Computed values

TaAu (space group Cmcm) by TM → near-Fermi-level density of states (DOS, window half-width ≈ 0.2 eV) 0.704 states/eV per atom, ⟨v<sub>F</sub>⟩ 4.458 10⁵ m/s
hafnium zirconium titanium telluride HfZrTiTe<sub>6</sub> (space group P3m1, no. 156) by DFT-PBEsol → near-Fermi-level density of states (DOS, window half-width ≈ 0.2 eV) 0.405 states/eV per atom
BaMgAu2Si2 (space group P-3m1) by DFT-PBEsol → near-Fermi-level density of states (DOS, window half-width ≈ 0.2 eV) 0.414 states/eV per atom, polycrystalline shear modulus in the Voigt-Reuss-Hill approximation 40.86 GPa, Young's modulus (Voigt–Reuss–Hill average) 104.6 GPa, elastic tensor component C<sub>11</sub> 165.4 GPa, elastic tensor component C<sub>12</sub> 61.22 GPa, elastic tensor component C<sub>13</sub> 48.10 GPa
intermetallic HfPb<sub>2</sub> (space group Cmcm, no. 63) by DFT-PBEsol → near-Fermi-level density of states (DOS, window half-width ≈ 0.2 eV) 0.396 states/eV per atom, polycrystalline shear modulus in the Voigt-Reuss-Hill approximation 29.25 GPa, Young's modulus (Voigt–Reuss–Hill average) 78.29 GPa, Hill-averaged Poisson ratio 0.339, longitudinal sound velocity v<sub>l</sub> (polycrystalline) 2.987 km s⁻¹, polycrystalline transverse sound velocity 1.476 km s⁻¹
intermetallic VMoIrCu (space group Pmmm, no. 47) by r²SCAN+SOC → near-Fermi-level density of states (DOS, window half-width ≈ 0.2 eV) 0.603 states/eV per atom, ⟨v<sub>F</sub>⟩ 4.379 10⁵ m/s
MoRh2Cu (space group I4/mmm) by DFT (LDA) → near-Fermi-level density of states (DOS, window half-width ≈ 0.2 eV) 0.566 states/eV per atom, ⟨v<sub>F</sub>⟩ 4.917 10⁵ m/s
intermetallic Zr<sub>3</sub>ScAg<sub>4</sub> (space group I4mm, no. 107) by OFR2 → near-Fermi-level density of states (DOS, window half-width ≈ 0.2 eV) 0.625 states/eV per atom
VReS3Se (space group P3m1) by HSE06+D3(BJ) (remark: doubtful: a missing or small moment may come from starting with too little spin, or none) → near-Fermi-level density of states (DOS, window half-width ≈ 0.2 eV) 0.510 states/eV per atom
calcium platinum nitride CaPtN (space group P4<sub>2</sub>/mmc, no. 131), biaxial ε<sub>∥</sub> = +4.5%, (110) plane by DFT-PBEsol → near-Fermi-level density of states (DOS, window half-width ≈ 0.2 eV) 0.284 states/eV per atom, strain energy per atom 21.79 meV/atom, half-trace of the in-plane stress tensor (compression negative) 4.422 GPa
Pt (space group Fm-3m, no. 225), biaxial ε<sub>∥</sub> = +1.5%, (111) plane by LDA (VWN) → near-Fermi-level density of states (DOS, window half-width ≈ 0.2 eV) 1.806 states/eV per atom, ⟨v<sub>F</sub>⟩ 4.208 10⁵ m/s, free-carrier plasma energy averaged over all directions 8.770 eV, ab-plane unscreened plasma frequency 8.528 eV, bare c-axis plasma frequency ω<sub>p</sub>,c 9.235 eV, ρ × λ (directional average) 3.587 10⁻¹⁶ Ω m²; vs observed: unstrained Pt (Fm-3m): plasma energy 6.6 eV (300 K, infrared Drude fit); unstrained Pt (fcc, Fm-3m): plasma energy 5.15 eV (optical)
intermetallic RuCoNiAl<sub>3</sub> (space group P4mm, no. 99) by MS-B86bl → near-Fermi-level density of states (DOS, window half-width ≈ 0.2 eV) 0.346 states/eV per atom
GeNb<sub>3</sub>C<sub>3</sub>Sn (space group Pmm2, no. 25) by HLE17 → near-Fermi-level density of states (DOS, window half-width ≈ 0.2 eV) 0.531 states/eV per atom